Q: What does r²SCAN give for a (100) slab of AlCuNi2 [I-4m2, No. 119] (3.6 Å thick film)?
A: The mean NN distance is 2.394 Å, the distance between the top and bottom atomic planes of the slab is 2.154 Å and the minimum interatomic distance is 2.357 Å.

Task: estimate the r²SCAN result for a V(Cs)[0] center in ZnCs2F5 [P4/mmm, No. 123] (relative to the pure elements, supercell of 32 atoms).
Answer: formation energy E_f 6.98 eV

Task: estimate the PET-OMat-S (machine-learned potential) result for SnIn3Ni4Cu8 [I4mm, No. 107].
Answer: polycrystalline shear wave velocity 2.049 km s⁻¹ and θD^el 286.4 K

Task: estimate the HSE06 result for a (11-20) slab of Mg5CaAs4 [P-3m1, No. 164] (8.6 Å thick film).
Answer: calculated Eg^dir 1.517 eV

Q: What does MACE-MPA-0+D3(BJ) (machine-learned potential) give for a Ge(Sb) center in Sb2STe2 [R-3m, No. 166] (site fraction 1/14)?
A: The ΔE_sub is 0.09 eV.

Q: What does r²SCAN give for a (10-10) slab of InAgSr [P-62m, No. 189] (6.7 Å thick film) (remark: doubtful)?
A: The mean density of states in a window of roughly ±0.2 eV centred on EF is 0.514 states/eV per atom.

Task: estimate the PBEsol result for a (100) slab of NaAsS2 [C2/c, No. 15] (13.2 Å thick film).
Answer: surface energy per unit area 0.30 J m⁻²

Q: What does HSE06 give for InCuY [P-62m, No. 189] (remark: doubtful: it includes the strain energy of another functional's geometry)?
A: The formation energy per atom is -0.52 eV per atom.